Computed values

Formula & Symmetry & Case & Method & Result \\
\hline
hexagonal InN & - & Zr substituting for In (Zr_In) & r²SCAN & nearest-neighbor Zr-N distance (charge state +1) 2.09 Å; off-center displacement of Zr (charge state +1) 0.02 Å \\
β-Si3N4 & - & Zr substituting for Si (Zr_Si) & HSE & nearest-neighbor Zr-N distance (charge state 0) 1.99 Å; off-center displacement of Zr (charge state 0) 0.16 Å; nearest-neighbor Zr-N distance (charge state -1) 2.01 Å; off-center displacement of Zr (charge state -1) 0.31 Å; nearest-neighbor Zr-N distance (charge state -2) 2.01 Å; off-center displacement of Zr (charge state -2) 0.34 Å \\
wurtzite GaN & P63mc & Zr on Ga's site & DD-RSH-CAM & nearest-neighbor Zr-N distance (charge state +1) 2.03 Å; off-center displacement of Zr (charge state +1) 0.04 Å \\
ordered Ga0.125Al0.875N & Cm & Zr substituting for Al (Zr_Al), ordered compound, not a random alloy, Wyckoff site 4b, 4 × N at d_avg = 1.89 Å & DD-RSH-CAM & nearest-neighbor Zr-N distance (charge state -2) 2.02 Å; off-center displacement of Zr (charge state -2) 0.42 Å \\
ScAl7N8 & Cm & Zr on Al's site, an ordered alloy, on the 2a site with 4 N neighbours at a mean 1.91 Å & HSE & nearest-neighbor Zr-N distance (charge state +1) 2.01 Å; off-center displacement of Zr (charge state +1) 0.10 Å; nearest-neighbor Zr-N distance (charge state 0) 2.05 Å; off-center displacement of Zr (charge state 0) 0.15 Å; nearest-neighbor Zr-N distance (charge state -1) 2.06 Å; off-center displacement of Zr (charge state -1) 0.20 Å \\
wurtzite AlN & - & Zr substituting for Al (Zr_Al) & DD-RSH-CAM & nearest-neighbor Zr-N distance (charge state +1) 2.02 Å; off-center displacement of Zr (charge state +1) 0.07 Å; nearest-neighbor Zr-N distance (charge state 0) 2.04 Å; off-center displacement of Zr (charge state 0) 0.23 Å; nearest-neighbor Zr-N distance (charge state -1) 2.14 Å; off-center displacement of Zr (charge state -1) 0.35 Å \\
orthorhombic Ta3N5 & - & Zr substituting for Ta (Zr_Ta), Wyckoff position 4c, coordinated by 6 N at an average distance of 2.08 Å & HSE & nearest-neighbor Zr-N distance (charge state +3) 2.10 Å; off-center displacement of Zr (charge state +3) 0.16 Å \\